single Cd atom on S-deficient freestanding monolayer 1H-WS₂, two neighbouring S atoms removed from the top surface (saddle-point geometry for through-sheet diffusion) was studied in r²SCAN+rVV10, where its deformation energy of the sheet equals 6.79 eV.